DFT results

hydroxylated monoclinic ZrO2(-111) with 4.5×10¹⁴ cm⁻² bridging OH groups, reaction O-Hf(NMe2)3* + H2O → O-Hf(NMe2)2(OH)* + HNMe2 (co-reactant's ligand exchange; following O-H* + Hf(NMe2)4 → O-Hf(NMe2)3* + HNMe2; the grafted Hf is bonded to two O of the surface), 1.33 nm² supercell by ωB97M-V//r²SCAN+rVV10 (remark: not checked against measurements) => binding energy before reaction (negative if bound) -1.26 eV, ΔE_rxn from the separated reactants to the separated products -0.70 eV, reaction energy for the lowest-energy site found, between separated reactants and separated products -0.80 eV, E(adsorbed products) − E(separated reactants), before desorption -1.01 eV, energy needed to release the adsorbed product into the gas phase 0.30 eV
α-Al2O3 (R-3c), C on Al's site, charge +2, spin 1/2, about C1 symmetry, nucleus: O with 3 Al at 1.86 to 2.02 Å, with the most spin by HSE06 => isotropic hyperfine parameter a for ¹⁷O -51.5 MHz, electron–nuclear dipolar coupling constant T for ¹⁷O (A∥ = A_iso + 2T) -119 MHz, electric quadrupole interaction constant eQV_zz/h of O-17 -12.4 MHz, EFG asymmetry parameter η 0.24, net unpaired spin inside the atomic Voronoi polyhedron 0.764 electrons, PAW-sphere s spin population of the atom 0.012 electrons
third intermediate in the aqueous cleavage of the Si-N bond of Si(NHSiH3)2F-NHSiH3 (a cluster model of silicon nitride) by acid hydrolysis with H3O⁺, 3 further explicit waters, etchant at 1 mol/L, associative path; at this point: adduct by B3LYP-D4/C-PCM => Si-N bond distance (bond to the leaving group) 1.980 angstrom, internuclear separation R(Si–O) of the new bond 1.659 angstrom, ∠(new bond, bond to LG) 85 deg
Si30B8O72 model of borosilicate glass with four B for every 15 Si, reaction B-O + HF → B-F + H-O of one molecule with one B-O bond, one representative 1.36 Å B–O bond in a 143° B–O–Si linkage, with 3 O ligands on the attacked B and 1 B and 1 Si on the leaving O by r²SCAN on r²SCAN+rVV10 geometries (remark: not checked against measurements; the glass is a bond-switching model) => energy of the pre-reaction complex relative to the gas-phase molecule and the bare glass -0.29 eV